First-principles data

At the scalar-relativistic Hartree-Fock level, a pair of neutral Mn and Tc atoms in vacuum (lowest-energy state found, with respect to the isolated atoms) (remark: not checked against measurements) shows an interaction energy (0.6 Å apart) of 983.9 eV, an interaction energy (0.7 Å apart) of 534.7 eV, an interaction energy (0.8 Å apart) of 298.8 eV, an interaction energy (0.9 Å apart) of 174.7 eV, an interaction energy (1 Å apart) of 106.2 eV and an interaction energy (1.1 Å apart) of 66.55 eV. At the rev-vdW-DF2//r2SCAN+rVV10 level, the etch step (*Ge)SiCl3 → *GeCl + SiCl2(g) (SiCl2 leaving; once the site has reacted with 2 Cl2) on (2×1) Si0.5Ge0.5(100) with one chlorine atom chemisorbed on each atom of the surface dimers (at the Si that starts bonded to Cl at 2.07, Cl at 2.07, Cl at 2.08, Cl at 2.69 and Ge at 2.55 Å, whose 2.07 Å bond breaks, whose 2.55 Å bond breaks, 1.22 nm² cell) (remark: not checked against measurements; includes the strain of a crowded layer; one random arrangement of the alloy; other bonds change too) shows a reaction energy (to the separated products, at the best site found) of 0.90 eV. At the r2SCAN-D4//ωB97X-D3(BJ) level, the gas-phase dissociation BHMe → BMe + H (remark: not checked against measurements) shows a bond dissociation energy at 0 K of 3.48 eV. At the HSE06 ΔSCF on r2SCAN+rVV10 geometries level, a surface O atom (bonded to 3 Hf; 0.5 Å below the surface's top heavy atom; one of 6 alike) of bare monoclinic HfO2(-111) (remark: its lab check passed, but had no case like this) shows a core-level O 1s binding energy (from the vacuum level, calibrated to one measured line) of 535.17 eV and a core-level O 1s binding-energy shift (relative to the substrate's own line) of -0.32 eV. According to r2SCAN+rVV10, Cl-substituted rutile SnO2(110) (initially bare, 1.6 O/nm² replaced, 2 Cl per O) (A = 1.29 nm² per surface cell) (remark: sensitive to the slab's thickness) has a number of broken back bonds in the cell of 0.0. At the rev-vdW-DF2 level, the reaction Ru(CH2CHCHCH2)(PhEt)* + O* → Ru(CH2CHCHCH2)* + cyclo[C(CH2CH3)CH(O)CHCHCHCH]* on Ru(10-11) (PhEt: ethylbenzene) (remark: this method puts whole depositions too far uphill) shows a reaction energy (each species adsorbed separately) of 0.92 eV. According to detailed balance with unit sticking on RPBE//rev-vdW-DF2, Cu(Me-amd) adsorbed on Cu(111) (Me-amd: N,N'-dimethylacetamidinate) (remark: the same calculation in rev-vdW-DF2 missed its lab check on binding energies) has a log10 of the desorption rate constant in s⁻¹ (200 °C) of 5.0, a log10 of the desorption rate constant in s⁻¹ (300 °C) of 7.5 and a log10 of the desorption rate constant in s⁻¹ (400 °C) of 9.3. At the ωB97X-D3(BJ) level, gas-phase abstraction from MoI4 by SiH3 to form MoI3 and SiH3I shows a Mo-I distance (reacting bond in the first reactant) of 2.53 Å, a Mo-I Mayer bond order (reacting bond in the first reactant) of 1.28 and a Hirshfeld charge on the Mo in the first reactant of 0.34 e. At the LAK + Landauer transport level, the interstitially H-doped (011) twin boundary of C54-TiSi2 (solute density 3.53 per nm², axis labels chosen so that a < b < c) (remark: the same calculation in r2SCAN missed its lab check on pure metals' clean boundaries) shows a specific resistance added to the clean boundary's of -0.079 fΩ m², a specific resistance of 0.732 fΩ m², a mean electron reflection probability of 31.1 % and a Landauer conductance per area of 0.4246 ×10¹⁵ S/m². According to optB88-vdW//rev-vdW-DF2, the reaction Mo((CH3)3CN)2(N(CH3)2)2* → Mo(CH3C(CH2)(CH3)N)((CH3)3CN)(N(CH3)2)2* + H* on Mo/N-terminated β-Mo2N(001) (remark: the same calculation in rev-vdW-DF2 missed its lab check; the program warned about an electronic state) has an activation barrier from the adsorbed reactant of 0.82 eV and an energy of the transition state relative to the gas-phase reactant of -4.77 eV. According to r2SCAN+rVV10, SrTiO3 (perovskite) (pseudomorphic (001) layer, equibiaxial strain -2%, crystal symmetry I4cm, pseudocubic axis convention a ≤ b) (remark: not checked against measurements; the cell is polar, so this may be a frozen ferroelectric's response; omits the quantum motion that keeps real SrTiO3 non-polar) has an ionic polarization from formal charges of 15.7 μC/cm². According to optB88-vdW//r2SCAN+rVV10, the reaction BuPO3H2 → O2P(OH)Bu* + H* (by O-H scission, opening one of the surface's Si-Si bonds; BuPO3H2 = butylphosphonic acid) on Si(100)-(2×1), with one H on each dimer atom (1.18 nm² cell) (remark: r2SCAN+rVV10 missed its lab check on barriers; a lower path may exist) has an activation barrier (from the adsorbed state) of 1.10 eV and a transition-state energy (relative to the separated reactants) of 0.27 eV. According to HISS, the B_Si defect in low quartz (SiO2) (total spin moment of 1 μB in the 0 charge state and 0 μB in the -1 charge state) (remark: such values missed their lab check) has a relaxation energy (charge 0, from the geometry of charge -1) of 1.60 eV and a relaxation energy (charge -1, from the geometry of charge 0) of 2.72 eV. According to ωB97M-V/SMD//B3LYP-D4, the aqueous cleavage of the Si-O bond of Si(OH)2-O in the ring Si(OH)2O(Si(OH)2O) (a cluster model of strained SiO2) by water (associative reaction in pure water with 3 more waters included explicitly) (remark: this method missed its lab check) has a Gibbs energy barrier at 25 °C (largest rise from the reactants or any minimum reached first) of 16.7 kJ/mol and a log10 of the Eyring rate per bond in s⁻¹ (25 °C, in pure water) of 9.9. According to CCSD(T)//ωB97X-D3(BJ), gaseous SnCl2(OH2) (name: aquadichlorotin) (remark: not checked against measurements) has a vertical ionization energy of 9.83 eV, an adiabatic ionization energy of 9.18 eV, a vertical electron affinity of 0.29 eV, an adiabatic electron affinity (the anion is in loosely held pieces) of 1.40 eV and an anion vertical detachment energy (the anion is in loosely held pieces) of 2.12 eV. According to DFT-PBEsol, the bcc Mo(110)/H (7.1 atoms/nm²)/bcc Mo(110) interface (stacking from bottom to top, close-packed rows parallel) (remark: the same calculation in r2SCAN missed its lab check; an idealized interface) has a work of separation (at the weakest cut) of 4.75 J/m². At the HSE06 ΔSCF on r2SCAN+rVV10 geometries level, a C atom (bonded to H and 2 C; one of 3 alike) of intact adsorbed MgCp2 on amorphous InGaZnO4 with 6.9 OH groups/nm² (adsorbed at a surface density of 0.86 × 10¹⁴ per cm²) (remark: its lab check passed, but had no case like this; one small patch, and a learned potential made the glass; the surface is metastable, as it has a lower form; partly dissociated, with a bond stretched by over 18%; a bond of the surface opens) shows a core-level C 1s binding energy (from the vacuum level of the adsorbate-free surface, calibrated to one measured line) of 288.74 eV. According to r2SCAN-D4//ωB97X-D3(BJ), the gas-phase reaction of CuI with SiH2Cl2 giving the oxidative-addition product CuH(SiHCl2)I (remark: the same calculation in ωB97M-V missed its lab check on transition metals' reaction enthalpies; a species has a lower, rearranged form; a species is a high-lying triplet, not what would really form) has a reaction enthalpy at 298 K of 123.0 kJ/mol. According to DFT-HSE06, the Co_B defect in c-BAs (minimum-energy configuration at every charge state) (remark: not checked against measurements) has a transition level above valence band (0/-1) of 0.34 eV, a pressure coefficient of the transition level's height above the valence band (0/-1) of 7 meV/GPa and a pressure coefficient of the transition level's depth below the conduction band (0/-1) of -14 meV/GPa. At the HSE06 ΔSCF level, a Si atom (bonded to 3 N at 1.81 to 1.83 Å and 1 Si at 2.44 Å; 1.8 Å from the defect's centre; 1.2 Å into the amorphous Si3N4 from the interface at the N face (000-1) of Al0.25Ga0.75N) at an N vacancy (charge -1; 1.8 Å into the amorphous Si3N4 from the interface at the N face (000-1) of Al0.25Ga0.75N) in a stack of Si3N4 on the polar faces of Al0.25Ga0.75N (remark: atoms' shifts narrowly missed their lab check; one small model of the interface; the frozen core made Si's shifts 12% too large in test molecules) shows a core-level Si 2p binding-energy shift (relative to the same atom without the defect) of -1.22 eV. At the HSE06 ΔSCF on r2SCAN geometries level, a metal with a share of the trapped electrons at an O vacancy holding one H (charge -1; with two electrons trapped on metals) in amorphous In-Ga-O with In:Ga = 3:1 (remark: not checked against measurements; a learned potential made the glass; without the cell's charged background, about 0.2 eV higher per unit of positive charge; most sites may ionize in a larger cell; most sites are probably less stable than at charge +1) shows a core-level Ga 2p binding-energy shift (relative to its element's mean in the defect-free film, mean over 6 sites where that is Ga) of -0.49 eV, a core-level Ga 2p binding-energy shift (relative to its element's mean in the defect-free film, lowest of 6 sites where that is Ga) of -0.81 eV and a core-level Ga 2p binding-energy shift (relative to its element's mean in the defect-free film, highest of 6 sites where that is Ga) of -0.12 eV. According to r2SCAN+rVV10, polar orthorhombic (Pca21) Hf0.5Zr0.5O2 with Al on 18.8% of the cation sites and compensating vacancies on 4.69% of the O sites (stress-free, one quasi-random Hf13Zr13Al6O61 cell) has a mean static permittivity (at fixed strain) of 21.0, a static permittivity along the long axis a (at fixed strain) of 19.5, a static permittivity along b (at fixed strain) of 21.4 and a static permittivity along the polar axis c (at fixed strain) of 22.1. According to LAK on r2SCAN geometries, an O atom (bonded to 3 Ga; 3.31 Å from the defect) at an O vacancy holding one H (charge -1; as H on metal; the missing O was bonded to 3 Ga; nearest metals Ga at 1.8 Å, Ga at 1.9 Å, Ga at 2.4 Å, Ga at 3.3 Å and Ga at 3.6 Å) in amorphous-phase Ga2O3 (remark: such values missed their lab check; a learned potential made the glass; metals trap two of the electrons, and in HSE06 such forms are almost never as stable as charge +1) has a quadrupole coupling C_Q of ¹⁷O of 5.13 MHz. At the r2SCAN+rVV10 level, strontium-doped ZrO2 in the polar Pca2_1 phase, Sr on 3.12% of cation sites with compensating V_O on 1.56% of O sites (in-plane cell vectors of the polar phase's (111) plane scaled by -1% biaxial strain, own orientation of lowest energy, one special quasi-random Zr31SrO63 cell) shows a volume per cation site of 33.76 Å³ and a mean in-plane stress (positive if tensile) of -3.7 GPa. At the DFT-r2SCAN level, an O atom (bonded to 1 In and 2 Zn; 2.71 Å from the defect) at an O vacancy holding two H (charge +2; as one H on metal and a hydroxyl; the missing O was bonded to 2 In and 2 Zn; nearest metals Zn at 1.8 Å, In at 2.1 Å, In at 2.4 Å, Zn at 3.0 Å and Ga at 3.4 Å) in In-Ga-Zn oxide (amorphous, 1:1:2 metal atomic ratio) (remark: such values missed their lab check; a learned potential made the glass) shows a quadrupole coupling C_Q of ¹⁷O of 4.63 MHz and a field-gradient asymmetry η of 0.17. According to r2SCAN-D4//ωB97X-D3(BJ), gaseous Mo(allyl)(CO)⁺ (quintet, cation of: (allyl)(carbonyl)molybdenum) (remark: the singlet is spin-contaminated, so the true gap may differ much; a ground state's spin is unsure) has an electronic energy of the singlet relative to the quintet of 0.19 eV. At the scalar-relativistic r2SCAN level, an isolated pair of neutral C and Cl atoms (lowest electronic state found, classical scattering by the repulsive part of the potential, by centre-of-mass energy) (remark: not checked against measurements) shows a momentum-transfer cross section (at 100 eV) of 2.01 Å², a momentum-transfer cross section (at 300 eV) of 1.06 Å², a momentum-transfer cross section (at 1000 eV) of 0.423 Å² and a momentum-transfer cross section (at 3000 eV) of 0.161 Å². According to r2SCAN+rVV10, layered hexagonal phase of GaN with an indium cation fraction of 25%, constrained to stay flat (unstressed, disorder represented by a single Ga36In12N48 quasirandom cell) has a volume per cation site of 24.04 Å³ and a c/a ratio of 1.409. According to r2SCAN+rVV10, wurtzite AlN alloyed with B at 25% of cation sites, with B filling contiguous (0001) planes in turn (no applied stress, Al36B12N48 supercell, polarization reversed uniformly by way of the layered hexagonal phase) (remark: not checked against measurements) has a switching barrier of 558.5 meV per formula unit and an energy of the reversed state relative to the start, with the dopants left in place of -0.1 meV per formula unit. According to rev-vdW-DF2//r2SCAN+rVV10, the reaction ZrH2* + F* + SiH4(g) → ZrH3* + SiH3F(g) at a top Zr atom (originally bonded to 6 F) on β-ZrF4 (100) surface (A = 1.54 nm² per surface cell) (remark: not checked against measurements) has a reaction energy of the ligand's uptake of 1.06 eV. At the HSE06 + Boltzmann transport with a constant mean free path level, tetragonal CaSi2 (relaxed using the r2SCAN functional) (remark: the same calculation in r2SCAN missed its lab check) shows an ordinary weak-field Hall coefficient at 295 K (negative if electron-like) (field along a) of 1.35 ×10⁻¹⁰ m³/C, an ordinary weak-field Hall coefficient at 295 K (negative if electron-like) (field along c) of 1.23 ×10⁻¹⁰ m³/C and an ordinary weak-field Hall coefficient at 295 K (negative if electron-like) (averaged over directions) of 1.31 ×10⁻¹⁰ m³/C. According to DFT-r2SCAN, Cl-for-Al substitution at the Σ7 [1̄11] (321) symmetrical tilt GB of NiAl (CsCl prototype) (3.26 solute atoms per nm²) (remark: the solute changed the boundary's structure) has a shortest Cl-Ni distance of 2.27 Å, a shortest Cl-Al distance of 2.42 Å, a Bader charge of the Cl solute of -0.75 e and an expansion normal to the boundary, relative to the clean one of 0.36 Å.